Computed values

Formula; Space group; Case; Functional; Remark; Result
Pt2TeS3; P-3m1; -; rVV10; -; formation energy -0.41 eV/atom
InGaN2; I-42d; (110) surface, 3.4 Å film; RPBE; -; valence band maximum below the vacuum level 5.26 eV
WNbS2Se2; P3m1; Li_i^{×} center, 24-atom host supercell, chemical potentials taken from the elemental phases; PBE+D3(BJ); -; defect formation enthalpy ΔH_f -2.17 eV
HfN; P63/mmc; V_N^{×} center, periodic cell with 36 atoms; DFT (PBEsol); -; "average displacement of first-nearest-neighbor atoms away from the defect site 0.026 angstrom; maximum host-atom displacement 0.073 angstrom"
InGa2N3; P3m1; neutral Ga vacancy (site 1 of 4), 36-atom cell, from the pure elements; DFT (PBE); doubtful; defect formation enthalpy ΔH_f 6.56 eV
ScIn3O6; R3; -; SevenNet-0 (machine-learned potential); -; formation energy -2.07 eV/atom
chalcopyrite ZnSnSb2; -; Al_Sn center, doped with 25% aluminum; DFT-LDA; -; "unit-cell edge length a 6.174 angstrom; unit cell dimension c 12.35 angstrom; doped-site bond distance d_avg, averaged over the 4 nearest neighbours 2.658 angstrom; relative change in mean atomic volume -2.680 %"
Cd3SeTe2; Imm2; -; r2SCAN meta-GGA; -; atomic volume 33.0 A^3/atom